Simulation summary

r2SCAN predicts that O adsorbed on Al-terminated NiAl(111) (CsCl structure, one adatom per cell) (simulation cell covering 128 Å² of surface) (remark: not checked against measurements) has a share of surface-reflected electrons that conserve k∥ of 0.78 and an electron band-switching probability on reflection of 0.09. ωB97X-D3(BJ) predicts that gaseous SiH(SiH3)2⁺ (singlet, cation of: hydridobis(silyl)silicon) has a silicon–hydrogen distance (centre to ligand) of 1.481 Å, a Si-Si distance (center to ligand) of 2.350 Å, a H-Si-Si angle (at the central atom) of 114 degrees and a Si-Si-Si angle (at the central atom) of 131 degrees. LAK on r²SCAN geometries gives a Ga atom (bonded to 4 O at 1.81 to 1.89 Å) (the 2nd highest in coupling of 3 such) in amorphous mixed oxide of indium, gallium and zinc in the atomic proportions 1:2:1 (pristine, quenched model 4) (remark: such values missed their lab check; a learned potential made the glass) a ⁷¹Ga quadrupole coupling constant (C_Q) of -12.4 MHz. r²SCAN + Boltzmann transport with a constant mean free path predicts that Ca$_2$MgPt$_2$ (Immm) (crystal structure from r²SCAN, cell edges a, b, c in order of increasing length) (remark: not checked against measurements) has a relative resistivity change in a transverse magnetic field (orbital effect, averaged over three axes, B times mean free path of 100 T nm) of 1.1 %, a relative resistivity change in a transverse magnetic field (orbital effect, averaged over three axes, B times mean free path of 1000 T nm) of 31 %, a longitudinal Lorentz-force magnetoresistance Δρ/ρ$_0$ (three-axis mean, B × mean free path = 100 T nm) of 0.50 % and a longitudinal Lorentz-force magnetoresistance Δρ/ρ$_0$ (three-axis mean, B × mean free path = 1000 T nm) of 11 %. r²SCAN+rVV10 predicts that an unsupported (011) nanosheet comprising 8 cationic layers of orthorhombic Pca21-ZrO$_2$ (P ∥ c, 3 HCl(ads) per face, 38 Å² cell) (remark: not checked against measurements; includes the effect of the field from its faces' net charge; it may have no barrier to the lower form; only metastable) has a surface excess energy per unit area relative to the parent crystal and gaseous HCl at 0 K, averaged over both sides of 0.001 J/m², a formation energy relative to monoclinic P21/c bulk and gas-phase HCl at 0 K of 35.2 meV per cation and a relative energy (vs. this slab's lowest-energy structure found) of 64 meV per cation. RPBE ΔSCF on r²SCAN+rVV10 geometries predicts that a Cl atom (in Cl3Mo; bonded to Mo, and to Ru of the surface; Cl-Mo 2.36 Å, Cl-surface Ru 2.57 Å) of the adsorbed product of the step MoCl4* → MoCl3* + Cl* (earlier: MoCl5 dissociates at its bond to Cl) on pristine ruthenium (0001) substrate (adsorbed at a surface density of 0.99 × 10¹⁴ per cm²) (remark: its lab check passed, but had no case like this; the product may have lower forms) has a BE(Cl 2p3/2) relative to the Fermi edge with single-line experimental calibration of 198.79 eV. transition-state theory on optB88-vdW//r²SCAN+rVV10 gives the reaction [C6H6N]* + Ru(PhEt)(Et-chd) → [C6H6N]Ru(PhEt)* + Et-chd (Ru(PhEt)(Et-chd) = (1-ethyl-1,4-cyclohexadiene)(ethylbenzene)ruthenium) at a full inhibitor layer of aniline (bound by aniline → C6H6N* + ½ H2; 4.5 per nm²), less one molecule per cell, on bare TiN(100) (1.78 nm² cell, gas at 10 Pa) (remark: not checked against measurements; with estimated vibrations) a k$_B$ T² d ln k$_{des}$/dT for the gaseous product at 250 °C of 0.76 eV and a decadic logarithm of the rate constant for release of the gaseous product from the surface in s⁻¹ at 250 °C of 7.2. RPBE//r²SCAN+rVV10 predicts that the reaction H(g) → H(surface) on W(110) surface carrying 1.2 adsorbed hydrogen atoms per nm², with no termination before adsorption (0.85 nm² supercell) (remark: r2SCAN+rVV10 missed its lab check) has a mean reaction energy between zero coverage and this coverage of -2.89 eV.